Calculated properties

ordered Mg0.6Cd0.4O (R-3m)
functional: PBEsol
heat of formation: -2.08 eV atom⁻¹

Ti2HfGeO8 (Imm2)
functional: LAK
remark: doubtful: it includes the strain energy of another functional's geometry
heat of formation: -3.11 eV atom⁻¹

Ba6Se3TeS2 (C2/m)
functional: HSE06
heat of formation: -2.24 eV atom⁻¹

NiTiSi2 (P4/nmm)
functional: HSE06
remark: doubtful: it includes the strain energy of another functional's geometry
heat of formation: -0.60 eV atom⁻¹

InCaICl2 (Cmc21)
functional: vdW-DF-cx
heat of formation: -1.90 eV atom⁻¹

InSb3SSe5 (Cm)
functional: PET-OMAD-S+D3(BJ) (machine-learned potential)
heat of formation: -0.34 eV atom⁻¹

CuAu2Mo (P4mm)
functional: HSE06
remark: doubtful: it includes the strain energy of another functional's geometry
heat of formation: 0.20 eV atom⁻¹

Cd3Sn3BiAs2Sb3 (Cm)
functional: GAM
heat of formation: 0.00 eV atom⁻¹

Hg8SeTe7 (P-42m)
functional: r2SCAN
heat of formation: -0.20 eV atom⁻¹

CoMoNb2 (P4/mmm)
functional: SevenNet-l3i5 (machine-learned potential)
heat of formation: -0.07 eV atom⁻¹

Ac2CdO4 (I4/mmm)
functional: LDA
heat of formation: -2.81 eV atom⁻¹

MoW2Ta (Pm)
functional: HSE06
heat of formation: -0.09 eV atom⁻¹

FeNi3 (I4/mmm)
functional: OFR2
remark: doubtful: it includes the strain energy of another functional's geometry
heat of formation: -0.07 eV atom⁻¹

GaAlCo3Sr (P63/mmc)
functional: SevenNet-0 (machine-learned potential)
heat of formation: -0.20 eV atom⁻¹

Ag3VTe4 (P-43m)
functional: SCAN
remark: doubtful: it includes the strain energy of another functional's geometry
heat of formation: -0.19 eV atom⁻¹

As2SiO5 (Cmc21)
functional: MACE-MPA-0 (machine-learned potential)
remark: doubtful: it relaxed to a cell whose proportions differ from the given one's by over 8%
heat of formation: -1.88 eV atom⁻¹

Cu2Ca3 (P-3m1)
functional: PBEsol
heat of formation: 0.03 eV atom⁻¹

AuCa2Si (Fm-3m)
functional: TM
heat of formation: -0.49 eV atom⁻¹

Nb2GaLuO8 (Cm)
functional: rev-vdW-DF2
remark: doubtful: it includes the strain energy of another functional's geometry
heat of formation: -2.76 eV atom⁻¹

GaRh2V (Fm-3m)
functional: MS-PBEl
heat of formation: -0.57 eV atom⁻¹

Zn2Pd3Hf (P4/mmm)
functional: PBEsol
heat of formation: -0.60 eV atom⁻¹

SnCdCu2SSe3 (Cm)
functional: AM05
remark: doubtful: it includes the strain energy of another functional's geometry
heat of formation: -0.35 eV atom⁻¹

NiPtTi2Ge2 (R3m)
functional: SCAN+rVV10
heat of formation: -0.99 eV atom⁻¹

Zn2SnHgTe4 (C2/m)
functional: r2SCAN+SOC
remark: doubtful: it includes the strain energy of another functional's geometry
heat of formation: -0.21 eV atom⁻¹